Calculated properties

| formula | space group | case | functional | remark | formation energy [eV] |
|---|---|---|---|---|---|
| Mg2Cr3GaS8 | R-3m | neutral Mg-on-Cr antisite, 28-atom cell, from the pure elements | SevenNet-0 (machine-learned potential) | not the ground state | -0.73 |
| ScNbPd14 | #123 | neutral Pd monovacancy (V_Pd) (site 5 of 5), 32-site supercell, all Δμ = 0 relative to the elemental phases | r2SCAN meta-GGA | - | 1.57 |
| Mg3Rh3Ge | #166 | neutral Ge monovacancy (V_Ge), 28-site supercell, all Δμ = 0 relative to the elemental phases | GGA-PBEsol | - | 3.70 |
| Sc3Au2CuZn3 | P31m | neutral Sc-on-Au antisite, 27-atom cell, from the pure elements | BLYP | doubtful: it includes the strain energy of another functional's geometry | 2.75 |
| Cd3ZnS3Se | Amm2 | neutral S vacancy (next to 3 Cd and 1 Zn), 32-atom cell, from the pure elements | HSE06 hybrid DFT | - | 2.47 |
| SiP2O7 (silicon pyrophosphate) | #14 | neutral O self-interstitial (O_i), 40-site supercell, all Δμ = 0 relative to the elemental phases | MACE-MPA-0+D3(BJ) (machine-learned potential) | - | 2.94 |
| Hf4O | #148 | neutral H interstitial defect (H_i), O-rich environment, 30 atoms per supercell | r2SCAN+D3(BJ)-ATM | - | -0.41 |
| Cs2TeCl4Br2 | #139 | neutral Br monovacancy (V_Br), 36-site supercell, all Δμ = 0 relative to the elemental phases | r2SCAN+D4 | - | 1.85 |
| Hf3Te | #1 | neutral Hf antisite on the Te site (Hf_Te), Hf-rich environment, 32 atoms per supercell | GGA-PBEsol | - | 0.71 |
| Ta3NbCo12 | #187 | neutral Ta monovacancy (V_Ta) (site 1 of 2), 48-site supercell, all Δμ = 0 relative to the elemental phases | OFR2 | doubtful: it includes the strain energy of another functional's geometry | 4.69 |
| Sc4In3AlN8 | Pm | neutral N vacancy (next to 2 Al, 3 In and 1 Sc), 32-atom cell, from the pure elements | r2SCAN meta-GGA | - | 2.58 |
| Pb2HgS2I2 | #12 | neutral Pb monovacancy (V_Pb), 35-site supercell, all Δμ = 0 relative to the elemental phases | rVV10 | doubtful | 3.42 |
| Sc2Rh5P2 | #123 | neutral Sc antisite on the P site (Sc_P), 36-site supercell, all Δμ = 0 relative to the elemental phases | rVV10 | doubtful: it includes the strain energy of another functional's geometry | 2.81 |
| Sc3Pd12Sb | #123 | neutral Sb antisite on the Pd site (Sb_Pd) (site 2 of 5), 32-site supercell, all Δμ = 0 relative to the elemental phases | r2SCAN+D3(BJ)-ATM+SOC | doubtful: it includes the strain energy of another functional's geometry | 2.07 |
| Nb2WCo9 | #123 | neutral W antisite on the Co site (W_Co) (site 1 of 4), 48-site supercell, all Δμ = 0 relative to the elemental phases | MACE-MPA-0 (machine-learned potential) | - | 1.18 |
| Cd4HgTe5 | #119 | neutral Hg antisite on the Cd site (Hg_Cd) (site 1 of 2), 30-site supercell, all Δμ = 0 relative to the elemental phases | SOGGA | doubtful: it includes the strain energy of another functional's geometry | 0.43 |
| Mg4Pd3In | #123 | neutral In antisite on the Pd site (In_Pd) (site 1 of 3), 32-site supercell, all Δμ = 0 relative to the elemental phases | GGA-PBEsol | - | 1.34 |
| PdNb2S2Se4 | #12 | neutral Se monovacancy (V_Se) (next to 2 Nb and 1 Pd), 27-site supercell, all Δμ = 0 relative to the elemental phases | TM | doubtful: it includes the strain energy of another functional's geometry | 2.70 |
| MnIrPt2 | #123 | neutral Mn antisite on the Ir site (Mn_Ir), 32-site supercell, all Δμ = 0 relative to the elemental phases | GGA-PBEsol | doubtful: the run may have ended in a false, metastable or unconverged electronic or spin state | -0.10 |
| Al5As2Sb3 | #160 | neutral Al monovacancy (V_Al) (site 5 of 5), 40-site supercell, all Δμ = 0 relative to the elemental phases | DFT-LDA | doubtful: it includes the strain energy of another functional's geometry | 2.85 |
| SrCo2GeP | #107 | neutral Co self-interstitial (Co_i), 25-site supercell, all Δμ = 0 relative to the elemental phases | r2SCAN meta-GGA | - | 1.72 |
| InB4P5 | #8 | neutral P self-interstitial (P_i), 30-site supercell, all Δμ = 0 relative to the elemental phases | r2SCAN meta-GGA | - | 3.87 |
| Hf4ZrS9Te | #156 | neutral S monovacancy (V_S) (site 8 of 9), 45-site supercell, all Δμ = 0 relative to the elemental phases | HSE06+D3(BJ) | doubtful: it includes the strain energy of another functional's geometry | 4.37 |
| YAlGe | I4/mmm | neutral Y vacancy, 30-atom cell, from the pure elements | GGA-PBEsol | doubtful | 3.04 |